NH3 on the Al/Cu-terminated (101) facet of the θ phase of CuAl2
functional: rev-vdW-DF2
remark: this method missed its lab check on binding energies
G_ads (harmonic), 10 Pa, 200 °C: 0.28 eV
G_ads (harmonic), 10 Pa, 300 °C: 0.50 eV
G_ads (harmonic), 10 Pa, 400 °C: 0.72 eV

SiBr2I2 adsorbed on Si-terminated ZrSi2(021) (axes c < a < b)
functional: r²SCAN+rVV10//rev-vdW-DF2
remark: the same calculation in rev-vdW-DF2 missed its lab check on binding energies; some starts fell apart, so it may be short-lived
G_ads (harmonic), 10 Pa, 200 °C: 0.59 eV
G_ads (harmonic), 10 Pa, 300 °C: 0.86 eV
G_ads (harmonic), 10 Pa, 400 °C: 1.12 eV

Al(N(CH3)2)2(acac) adsorbed on Al-terminated Ni2Al3(10-11), acac: acetylacetonate
functional: optB88-vdW//rev-vdW-DF2
remark: the same calculation in rev-vdW-DF2 missed its lab check on binding energies
G_ads (harmonic), 10 Pa, 200 °C: -1.98 eV
G_ads (harmonic), 10 Pa, 300 °C: -1.62 eV
G_ads (harmonic), 10 Pa, 400 °C: -1.26 eV

PF3 adsorbed on Al/Ru-terminated RuAl(110)
functional: r²SCAN+rVV10//rev-vdW-DF2
remark: the same calculation in rev-vdW-DF2 missed its lab check on binding energies; the slab's lower magnetic state isn't used
G_ads (harmonic), 10 Pa, 200 °C: -1.15 eV
G_ads (harmonic), 10 Pa, 300 °C: -0.90 eV
G_ads (harmonic), 10 Pa, 400 °C: -0.65 eV